Simulation summary

[RPBE//r²SCAN+rVV10] HfF4(-111), reaction Hf* + F* + Sn(acac)2(g) → Hf(acac)* + SnF(acac)(g) at a top Hf atom (originally bonded to 6 F), 1.78 nm² cell (remark: not checked against measurements): reaction energy of the ligand uptake step = -0.44 eV
[HSE06+D3(BJ)] V_O–2H complex near the a-HfO2/monolayer WS2 interface, distance from interface 1 into the amorphous HfO2: 1.1 Å (remark: one site in one model; the passivant doesn't stay bonded at the defect; this method missed its lab check): isotropic 177Hf hyperfine parameter at the most spin-polarized atom in charge state +3 = 291.0 MHz
[r²SCAN on HSE06 geometries] ferroelectric orthorhombic hafnium oxide, O interstitial adjacent to an O interstitial, charge +1, spin 1/2, about C1 symmetry, nucleus: O with 1 O at 1.32 Å and 2 Hf at 2.15 to 2.18 Å, part of the defect and with the most spin (remark: this charge is never the stable one; the electron may be partly the host's own; in a test radical the isotropic part was over 25% off the all-electron value): ¹⁷O A_iso = -64.4 MHz, anisotropic part b of the ¹⁷O hyperfine interaction (A∥ = a_iso + 2b) = -83.3 MHz
[HSE06] wurtzite aluminum nitride (P63mc, #186), Ga-for-Al substitution adjacent to H at an interstitial site, charge 0, spin 1/2, about Cs symmetry, nucleus: Al with 4 N at 1.90 to 1.92 Å and 1 H at 1.97 Å, 1.97 Å from the atom with the most spin, mean of 2 alike (remark: this charge is never the stable one; the isotropic part lacks core polarization): ²⁷Al Fermi contact coupling A_iso = -13.2 MHz, axial part b of the aluminum-27 hyperfine interaction (A∥ = A_iso + 2b) = 1.35 MHz
[r²SCAN+rVV10] α-cristobalite SiO2(101) with a single-silanol density of 4.9 nm⁻², gain peak (mostly the O-H stretch of hydrogen-bonded OH bonded to Si; the lower in wavenumber of 2 such) in the infrared difference spectrum (after less before, reacting groups only, field normal to the surface, 20 cm-1 line width) of the step Si-O-H* + HfCl4 → Si-O-HfCl3* + HCl (earlier: SiCl4 binds at O-H and loses Cl as HCl, then H2O replaces the grafted group's Cl with OH, releasing HCl (three times)), in-plane cell area of 1.6 nm² (remark: not checked against measurements; the product may have lower forms): gain in integrated IR intensity per cell, taken as that of one line of matching height = 28 km/mol
[r²SCAN+rVV10] planar-constrained hexagonal h-AlN with 4.17% of the cations replaced by Li and 8.33% by Hf, no applied stress, one SQS realization with cell contents Al42Hf4Li2N48 (remark: not checked against measurements): energy relative to the wurtzite phase = 155.1 meV per formula unit
[a collision-limit estimate on PBE0-D3(BJ) with Lindemann falloff] gas-phase reaction CH2CNCCH → CHCNC + CH2 (remark: not checked against measurements; the products need a change of spin): upper bound on the rate constant as log10(k/s⁻¹), 300 °C, 100 Pa N2 = -20.0
[r²SCAN+rVV10//rev-vdW-DF2] the reaction SiI3CH3* → SiI2CH3* + I* on Si/Ti-terminated C54-TiSi2(131) (axes a < b < c) (remark: the same calculation in rev-vdW-DF2 missed its lab check; it probably has a faster way to split; further bonds break past the saddle): transition-state energy referenced to the vapour-phase reactant = -2.61 eV